Computed values

DFT (PBEsol) run on NiAgCu2Al6(010) [Cm, #8], t_film = 8.2 Å finished: N(E) within ~0.2 eV of EF = 0.280 states/eV per atom
SCAN run on HfZrSn2S8 [C2/m, #12], Se at the S position (Se_S) (next to 1 Hf, 1 Sn and 1 Zr), 1/16 substitution (remark: doubtful: it includes the strain energy of another functional's geometry) finished: energy of substitution = 0.35 eV
BEEF-vdW run on Ca4Cu3AgCo2O4S4 [C222, #21] finished: N(E) within ~0.4 eV of EF = 0.392 states/eV per atom, DOS spin polarization near EF = -77.18 %
DFT (r2SCAN) run on LaHfRh2 [P4/mmm, #123], neutral missing Rh atom (v_Rh), 32 atoms per supercell finished: N(E) within ~0.4 eV of EF = 0.763 states/eV per atom
hybrid DFT (HSE06) run on La2Pd2Ge [P4/mbm] finished: theoretical bandgap = 0.00 eV
DFT (PBEsol) run on Cs2SrCdAs2 [P-4m2, #115] finished: elastic stiffness c44 = 7.87 GPa, Poisson's ratio νH in the Hill approximation = 0.277, isotropic aggregate VP = 2.768 km/s, aggregate shear-wave velocity VS = 1.537 km/s, ΘD (elastic) = 156.6 K
DFT (r2SCAN) run on BaYPd2Ga2(11-20) [P-3m1, #164], t_film = 9.0 Å finished: mean nearest-neighbour distance = 2.735 angstrom, slab thickness d between the centres of the outermost atoms = 6.994 angstrom, min. internuclear distance = 2.503 angstrom
optPBE-vdW run on HfTiIr2Ni4Ge4 [I4mm, #107] (remark: doubtful: the cell and its end members may not have kept one structure) finished: mixing energy relative to TiIrNi2Ge2 and HfIrNi2Ge2 in the P4mm structure = 3.107 meV/atom
PBEsol+DMFT run on Ca5MnP4 [Cm, #8], neutral antisite Mn on the Ca sublattice (Mn_Ca) (site 3 of 5), 30 atoms per supercell (remark: not the ground state) finished: largest lasting magnetic moment of any d shell in the paramagnetic regime = 4.784 μ_B, largest instantaneous d-shell magnetic moment = 4.808 μ_B
hybrid DFT (HSE06) run on Zn7Al(100) [I4/mmm, #139], t_film = 9.7 Å (remark: doubtful: it includes the strain energy of another functional's geometry) finished: E_surf = 0.94 J/m2
r2SCAN+rVV10 run on IrCoNi2Al4 [R-3m] finished: N(E) within ~0.4 eV of EF = 0.355 states/eV per atom, DOS spin polarization near EF = -17.26 %, max. atomic spin moment ms = 1.265 μ_B
DFT (PBEsol) run on PdPS(001) [P213, #198], t_film = 8.7 Å finished: work function φ = 5.24 eV
DFT (PBEsol) run on CrPd4Au4(110) [I4/mmm, #139], t_film = 11.9 Å (remark: not the ground state) finished: work function φ = 5.20 eV
DFT (r2SCAN) run on Cd3Sn3WO12 [R3, #146] finished: theoretical max. energy gap near EF = 2.041 eV, theoretical occupied-unoccupied gap = 2.041 eV
hybrid DFT (HSE06) run on Sr2TiO3F2 [P4/nmm, #129] finished: volume = 14.0 Å^3/atom
r2SCAN+SOC run on half-Heusler TiPtGe [F-43m, #216], Rh at the Ti position (Rh_Ti), 1/8 substitution (remark: doubtful: the moment doesn't fit the electron count, so bands are partly filled on this k-mesh) finished: net spin magnetic moment per cell = 0.742 μ_B, max. atomic spin moment ms = 0.426 μ_B, maximum magnitude of the site-projected orbital moment = 0.198 μ_B